r²SCAN predicts that AgCuO2 (I4122, tetragonal) has a magnetic moment per atom of 0.00 μB/atom.
r²SCAN predicts that Sc5Si2Te (I4/mcm, tetragonal) has a magnetic moment per atom of 0.39 μB/atom.
r²SCAN gives Ti2Co3Zn (P4/mmm) a magnetic moment per atom of 0.00 μB/atom.
r2SCAN+U gives Sr2NiNbO6 (I4/m, tetragonal) a magnetic moment per atom of 0.10 μB/atom.
r2SCAN+U gives CaMg6VO8 (P4/mmm, tetragonal) a magnetic moment per atom of 0.00 μB/atom.
r2SCAN+U gives BiNiNpO6 (P-31c, trigonal) a magnetic moment per atom of 0.00 μB/atom.
r2SCAN+U predicts that Cu2(OH)3Cl (P21/c) has a magnetic moment per atom of 0.00 μB/atom.
r²SCAN predicts that MgVRh (I4/mmm) has a magnetic moment per atom of 0.00 μB/atom.